Calculations on Zr on the Sn site in chalcopyrite zinc tin phosphide (I-42d) (1 in 8) with LDA (remark: doubtful: it includes the strain energy of another functional's geometry) yield a substitution energy of -0.64 eV.
Calculations on a neutral vacancy on the O sublattice in monoclinic CoCNO2H5Cl2 (C2/c) (48-atom cell) with HSE06 yield a net magnetic moment of the simulation cell (spin only) of 10 μ_B and a largest single-site spin moment (m_max) of 2.673 μ_B.
With HSE06, we obtain for the (11-20) surface of In4PAs3 (R-3m) (5.9 Å film) a work function of 4.73 eV.
Calculations on NaCl-type barium polonide with r2SCAN+D4+SOC yield a mh* (harmonic average over directions) of 0.242 mₑ.
Calculations on AcCuTeO6 (P312) with r2SCAN+D3(BJ) yield a net magnetization of 0.22 μB per atom.
Calculations on hexagonal potassium bismuthide(0001) (P6_3/mmc) (16.3 Å film) with MS1 yield a CBM depth below vacuum of 1.92 eV.
With PBEsol, we obtain for Pb on the Sn site (next to 2 Ge and 2 Sn) in triclinic SnGe3 (P-1) (1 in 8) a substitution energy of 0.51 eV.
Calculations on CoCuAl2 (Cmme) with MACE-MPA-0 (machine-learned potential) yield a bulk elastic modulus of 153 GPa.
With HISS, we obtain for tetragonal Sc5As4S (I4/m) a N(E) within ~0.2 eV of EF of 0.165 states/eV per atom.
With optB86b-vdW, we obtain for orthorhombic Fe5Co3B8 (Pmm2) a N(E) within ~0.4 eV of EF of 0.728 states/eV per atom, a spin polarisation in the vicinity of the Fermi level of -28.69 % and a largest single-site spin moment (m_max) of 1.183 μ_B.
With r²SCAN, we obtain for Nb2Rh2AsP (P21/m) a N(E) within ~0.4 eV of EF of 0.557 states/eV per atom, a VRH shear modulus G of 81.88 GPa, a Young's modulus (Voigt–Reuss–Hill average) of 218.9 GPa, an enthalpy of mixing ΔH_mix from the Pnma end members NbRhP and NbRhAs of -2.313 meV/atom, a Voigt-Reuss-Hill Poisson ratio ν_VRH of 0.337 and a polycrystalline longitudinal sound velocity of 5.983 km/s.
With PBEsol, we obtain for tetragonal Ta5Mo(110) (P4/mmm) (4.6 Å film) a surface energy of 2.74 J/m^2.
With PBEsol+DMFT, we obtain for Pt3Ni2Al (Cmmm) a highest long-lived on-site d-electron moment in the paramagnetic (PM) phase of 0.426 μ_B, a max. instantaneous d moment of 1.056 μ_B and a mass enhancement factor of 1.895.
With SCAN, we obtain for a neutral vacancy on the Ge sublattice (site 6 of 8) in orthorhombic SnGe8Si3 (Pmm2) (24-atom cell, from the pure elements) an E_f of 1.86 eV.
Calculations on Ag on the Sb site in rhombohedral Sb2Se2Te (R-3m) (1 in 14) with LDA (remark: doubtful: it includes the strain energy of another functional's geometry) yield a substitution energy of 0.76 eV.
With OFR2, we obtain for a neutral vacancy on the P sublattice (5-fold site) in tetragonal Ca2Pt2Pd2P3 (I-4m2) (36-atom cell, from the pure elements) (remark: doubtful: it includes the strain energy of another functional's geometry) an E_f of 2.64 eV.
Calculations on a neutral Ge-on-Se antisite in orthorhombic Cu2GeSeTe2 (Cmc2_1) (36-atom cell, from the pure elements) with PET-MAD-S 1.6 (machine-learned potential) yield an E_f of 0.94 eV.
With PBEsol+SOC, we obtain for cubic Pu4AsP3 (Pm-3m) a net magnetization of 2.22 μB per atom.
With r²SCAN, we obtain for the (11-20) surface of In2Al2P3As (P3m1) (4.0 Å film) a calculated E_gap of 2.35 eV.
Calculations on tetragonal Pd3CuIn2(110) (P4/mmm) (6.9 Å film) with r2SCAN+SOC (remark: doubtful) yield a N(E) within ~0.2 eV of EF of 0.299 states/eV per atom.
With PBE0, we obtain for trigonal Mg3MnN3 (P-3) a calculated maximum gap around the Fermi energy of 2.529 eV, a calculated E_gap (HOMO-LUMO) of 2.529 eV and a largest single-site spin moment (m_max) of 1.800 μ_B.
Calculations on a neutral vacancy on the Ni sublattice in hexagonal CrNi3 (P6_3/mmc) (24-atom cell) with r²SCAN yield an average outward breathing displacement of the defect's nearest neighbours of -0.024 Å and a maximum host-atom displacement of 0.083 Å.
With HSE06, we obtain for Ca substituting for Mg (12-fold site) in SrMg6Zn4 (P-6m2) (1 in 18) a substitution energy of 0.16 eV.
Calculations on Cr2InCl6 (P-31m) with PBEsol yield a net magnetization of 0.78 μB per atom.